DFT results

amorphous In-Zn oxide (In:Zn = 1:1), O atom (bonded to 2 In and 3 Zn at 1.95 to 2.50 Å), defect-free, quenched sample 4
functional: LAK on r2SCAN geometries
remark: such values missed their lab check; a learned potential made the glass
¹⁷O quadrupole coupling C_Q (eQV_zz/h): 2.85 MHz

non-crystalline In–Ga–Zn oxide with [In]:[Ga]:[Zn] = 2:1:2, O atom (bonded to 2 In and 1 Zn; 3.50 Å from the defect) at an O vacancy (charge 0; the missing O was bonded to 1 In and 3 Zn; nearest metals Zn at 1.5 Å, Zn at 1.6 Å, In at 2.0 Å, Zn at 3.1 Å and Ga at 3.6 Å)
functional: LAK on r2SCAN geometries
remark: such values missed their lab check; a learned potential made the glass; the sign means little, as η is near 1
¹⁷O quadrupole coupling C_Q (eQV_zz/h): -5.61 MHz

non-crystalline In–Ga–Zn oxide with [In]:[Ga]:[Zn] = 1:1:2, O atom (bonded to 1 Ga and 3 Zn; 3.42 Å from the defect) at interstitial H (charge -1; as a hydroxyl; nearest metals Zn at 2.3 Å, Zn at 2.4 Å, In at 2.5 Å, Zn at 2.8 Å and Zn at 3.1 Å)
functional: LAK on r2SCAN geometries
remark: such values missed their lab check; a learned potential made the glass; metals trap two of the electrons, and in HSE06 such forms are almost never as stable as charge +1
¹⁷O quadrupole coupling C_Q (eQV_zz/h): 2.12 MHz

a-InGaZnO₄ (low density, 4.75 g/cc), O atom (bonded to 1 In, 1 Ga and 1 Zn; to 2 In, 1 Ga and 1 Zn without the defect; 2.78 Å from the defect) at an O vacancy holding one H (charge -1; as H on metal; the missing O was bonded to 2 In and 1 Ga; nearest metals Ga at 1.7 Å, In at 1.9 Å, Ga at 3.3 Å, Zn at 3.6 Å and In at 3.7 Å)
functional: HSE06 on r2SCAN geometries
remark: such values missed their lab check; a learned potential made the glass; it may ionize in a larger cell; metals trap two of the electrons, and in HSE06 such forms are almost never as stable as charge +1
¹⁷O quadrupole coupling C_Q (eQV_zz/h): 4.58 MHz

amorphous In-Ga-Zn oxide (In:Ga:Zn = 3:1:1), O atom (bonded to 2 In and 1 Ga; 3.20 Å from the defect) at an O vacancy (charge 0; the missing O was bonded to 2 In and 1 Zn; nearest metals In at 2.0 Å, Zn at 2.1 Å, In at 2.6 Å, In at 2.7 Å and Ga at 3.4 Å)
functional: LAK on r2SCAN geometries
remark: such values missed their lab check; a learned potential made the glass; it may ionize in a larger cell
¹⁷O quadrupole coupling C_Q (eQV_zz/h): 4.34 MHz

amorphous In-Ga-Zn oxide (In:Ga:Zn = 10:1:1), O atom (bonded to 4 In at 2.15 to 2.38 Å), defect-free, quenched sample 2
functional: DFT-r2SCAN
remark: such values missed their lab check; a learned potential made the glass
¹⁷O quadrupole coupling C_Q (eQV_zz/h): 2.78 MHz
EFG asymmetry parameter η: 0.48

non-crystalline In–Ga–Zn oxide with [In]:[Ga]:[Zn] = 3:2:1, O atom (bonded to 2 In, 1 Ga and 1 Zn; to 1 In, 1 Ga and 1 Zn without the defect; 3.35 Å from the defect) at an O vacancy holding one H (charge -1; as H on metal; the missing O was bonded to 2 In, 1 Ga and 1 Zn; nearest metals Ga at 2.1 Å, In at 2.1 Å, Zn at 2.4 Å, In at 2.5 Å and In at 3.6 Å)
functional: HSE06 on r2SCAN geometries
remark: such values missed their lab check; a learned potential made the glass; metals trap two of the electrons, and in HSE06 such forms are almost never as stable as charge +1; includes a lasting rearrangement of the glass
¹⁷O quadrupole coupling C_Q (eQV_zz/h): 3.50 MHz

non-crystalline In–Ga–Zn oxide with [In]:[Ga]:[Zn] = 5:1:6, O atom (bonded to 1 In and 2 Zn; 3.03 Å from the defect) at an O vacancy (charge +2; the missing O was bonded to 3 In and 1 Zn; nearest metals In at 2.4 Å, In at 2.5 Å, Zn at 2.7 Å, In at 2.9 Å and Zn at 3.1 Å)
functional: HSE06 on r2SCAN geometries
remark: such values missed their lab check; a learned potential made the glass; the sign means little, as η is near 1
¹⁷O quadrupole coupling C_Q (eQV_zz/h): -3.86 MHz

amorphous In-Zn oxide (In:Zn = 1:5), O atom (bonded to 4 Zn; 3.17 Å from the defect) at an O vacancy holding one H (charge -1; as H on metal; the missing O was bonded to 4 Zn; nearest metals Zn at 1.8 Å, Zn at 1.9 Å, Zn at 2.1 Å, Zn at 2.7 Å and Zn at 3.1 Å)
functional: DFT-r2SCAN
remark: such values missed their lab check; a learned potential made the glass; it may ionize in a larger cell; metals trap two of the electrons, and in HSE06 such forms are almost never as stable as charge +1; the sign means little, as η is near 1
¹⁷O quadrupole coupling C_Q (eQV_zz/h): -1.99 MHz
EFG asymmetry parameter η: 0.94

am-In₂O₃, O atom (bonded to 3 In; 2.79 Å from the defect) at interstitial H (charge -1; as a hydroxyl; nearest metals In at 2.6 Å, In at 2.7 Å, In at 2.7 Å, In at 3.2 Å and In at 3.2 Å)
functional: LAK on r2SCAN geometries
remark: such values missed their lab check; a learned potential made the glass; it may ionize in a larger cell; metals trap two of the electrons, and in HSE06 such forms are almost never as stable as charge +1; includes a lasting rearrangement of the glass
¹⁷O quadrupole coupling C_Q (eQV_zz/h): 3.93 MHz

non-crystalline In–Ga–Zn oxide with [In]:[Ga]:[Zn] = 1:1:4, O atom (bonded to 2 In and 1 Zn; 3.99 Å from the defect) at an O vacancy (charge +2; the missing O was bonded to 1 In and 3 Zn; nearest metals In at 2.0 Å, Zn at 2.4 Å, Zn at 2.4 Å, Zn at 2.5 Å and Zn at 3.1 Å)
functional: DFT-r2SCAN
remark: such values missed their lab check; a learned potential made the glass
¹⁷O quadrupole coupling C_Q (eQV_zz/h): 4.57 MHz
EFG asymmetry parameter η: 0.39

non-crystalline In–Ga–Zn oxide with [In]:[Ga]:[Zn] = 4:2:3, O atom (bonded to 4 In; 2.59 Å from the defect) at an O vacancy (charge 0; the missing O was bonded to 2 In and 2 Zn; nearest metals In at 2.1 Å, Zn at 2.1 Å, Zn at 2.6 Å, In at 3.2 Å and In at 3.5 Å)
functional: DFT-r2SCAN
remark: such values missed their lab check; a learned potential made the glass; it may ionize in a larger cell; includes a lasting rearrangement of the glass
¹⁷O quadrupole coupling C_Q (eQV_zz/h): -3.52 MHz
EFG asymmetry parameter η: 0.18

non-crystalline In–Ga–Zn oxide with [In]:[Ga]:[Zn] = 2:2:1, O atom (bonded to 1 In, 2 Ga and 1 Zn; 3.84 Å from the defect) at interstitial H (charge -1; as H on metal; nearest metals In at 1.9 Å, In at 2.0 Å, Ga at 2.8 Å, Ga at 3.0 Å and In at 3.3 Å)
functional: HSE06 on r2SCAN geometries
remark: such values missed their lab check; a learned potential made the glass; usually not the lowest form at this charge
¹⁷O quadrupole coupling C_Q (eQV_zz/h): 3.35 MHz

amorphous Ga-Zn mixed oxide with a molar Ga-to-Zn ratio of 5:1, O atom (bonded to 2 Ga and 1 Zn; 3.32 Å from the defect) at an O vacancy (charge +2; the missing O was bonded to 1 Ga and 2 Zn; nearest metals Ga at 2.3 Å, Zn at 2.9 Å, Ga at 2.9 Å, Zn at 2.9 Å and Ga at 3.3 Å)
functional: DFT-r2SCAN
remark: such values missed their lab check; a learned potential made the glass
¹⁷O quadrupole coupling C_Q (eQV_zz/h): 5.57 MHz
EFG asymmetry parameter η: 0.51

amorphous Ga-Zn mixed oxide with a molar Ga-to-Zn ratio of 2:1, O atom (bonded to 2 Ga and 2 Zn; 2.65 Å from the defect) at interstitial H (charge -1; as H on metal; nearest metals Zn at 1.7 Å, Zn at 1.8 Å, Zn at 1.9 Å, Ga at 3.1 Å and Ga at 3.5 Å)
functional: LAK on r2SCAN geometries
remark: such values missed their lab check; a learned potential made the glass; usually not the lowest form at this charge; includes a lasting rearrangement of the glass
¹⁷O quadrupole coupling C_Q (eQV_zz/h): -3.48 MHz

amorphous In-Ga mixed oxide with a molar In-to-Ga ratio of 3:1, O atom (bonded to 2 In and 1 Ga; 3.09 Å from the defect) at interstitial H (charge -1; as a hydroxyl; nearest metals In at 2.6 Å, In at 2.7 Å, In at 2.8 Å, In at 2.9 Å and In at 3.1 Å)
functional: HSE06 on r2SCAN geometries
remark: such values missed their lab check; a learned potential made the glass; it may ionize in a larger cell; metals trap two of the electrons, and in HSE06 such forms are almost never as stable as charge +1
¹⁷O quadrupole coupling C_Q (eQV_zz/h): 4.70 MHz